First-principles data

HSE03+SOC run on Ba4LiZn in P4/mmm, No. 123 finished: density of states within about 0.2 eV of the Fermi energy = 1.061 states/eV per atom
r2SCAN run on BaScAs in P4/nmm, No. 129 finished: density of states within about 0.4 eV of the Fermi energy = 0.892 states/eV per atom
LDA run on VCuN in P4/nmm, No. 129, at 12 GPa finished: density of states within about 0.2 eV of the Fermi energy = 0.519 states/eV per atom
rVV10 run on Hf3S2Se3Te in P3m1, No. 156, -0.8% biaxial strain in the (0001) plane finished: density of states within about 0.2 eV of the Fermi energy = 0.203 states/eV per atom, strain energy = 1.219 meV atom⁻¹, mean biaxial stress (tension positive) = -0.901 GPa
MACE-MPA-0 (machine-learned potential) run on SrBaBr2 in R-3m (remark: doubtful: it relaxed to a cell whose proportions differ from the given one's by over 8%; without LO-TO splitting) finished: ω_max(Γ) = 96 1/cm
HSE06 run on Cd2CuZnO4 in P-42m finished: magnetization M = 0.12 μB/atom
HSE06 run on ScYAl2N4 in P2/m, No. 10, on the lattice of ScInAl2N4 finished: computed VBM–CBM gap = 1.61 eV
HSE06 run on Y2PdAg in P4/mmm, No. 123 (remark: without LO-TO splitting) finished: ω_max(Γ) = 170 1/cm
HSE06 run on ordered Cd0.6Zn0.4Se0.4Te0.6 in R3m, No. 160, +0.75% biaxial strain in the (0001) plane finished: lowest Γ-point phonon frequency excluding acoustic modes (imaginary reported as negative) = 25.24 1/cm
HSE06 run on Rh2Cu3Al3 in P-62m, No. 189 finished: computed VBM–CBM gap = 0.00 eV
PBEsol run on Pb4CdSTe4 in R-3m, No. 166, +0.8% biaxial strain in the (0001) plane (remark: without LO-TO splitting) finished: ω_max(Γ) = 183 1/cm
LDA run on BaPt3P in P4mm, No. 99, on the lattice of SrPt3P finished: density of states within about 0.2 eV of the Fermi energy = 0.564 states/eV per atom
PBEsol run on wurtzite CdS, -2% uniaxial strain along [0001] finished: strain energy = 1.972 meV atom⁻¹, longitudinal stress in uniaxial tension (+) or compression (−) = -1.263 GPa
PBEsol run on SnInSeS in R3m, No. 160 finished: mean atomic volume = 24.2 Å3/atom
DD-RSH-CAM+SOC run on MgTl2SiSe4 in I-42m, No. 121 finished: computed VBM–CBM gap = 1.18 eV
PBEsol run on ordered Hg0.25Mg0.75Se0.25Te0.75 in P3m1, No. 156 (remark: without LO-TO splitting) finished: ω_max(Γ) = 294 1/cm
WC run on ordered Cd0.5Hg0.5O in R-3m, No. 166 finished: ΔH_f = -0.78 eV/atom
PBEsol run on RhNiP in F-43m, No. 216 finished: density of states within about 0.2 eV of the Fermi energy = 0.527 states/eV per atom, Fermi velocity averaged over the Fermi surface = 4.478 10⁵ m/s, G_H = 67.80 GPa, Young's modulus (Voigt–Reuss–Hill average) = 185.2 GPa, elastic modulus C11 = 326.6 GPa, elastic modulus C12 = 182.3 GPa
r2SCAN run on BaP3 in C2/m, No. 12, +1% biaxial strain in the (100) plane finished: mean atomic volume = 25.2 Å3/atom
HSE06+D3(BJ) run on LiCuHfBr6 in R3, No. 146 finished: lowest Γ-point phonon frequency excluding acoustic modes (imaginary reported as negative) = 41.91 1/cm
PBEsol run on Li3Au3HF5 in Cm, No. 8 (remark: doubtful) finished: static dielectric constant ε_0 = 12.7
r2SCAN run on Y2NiZn in Amm2, No. 38 finished: lowest Γ-point phonon frequency excluding acoustic modes (imaginary reported as negative) = 100.5 1/cm
LDA run on KNaSnPbBr6 in R3 finished: harmonic mean of the directional hole effective masses = 0.490 mₑ
PBEsol run on Ti2GaSn in I-4m2 finished: Debye temperature derived from elastic moduli = 403.6 K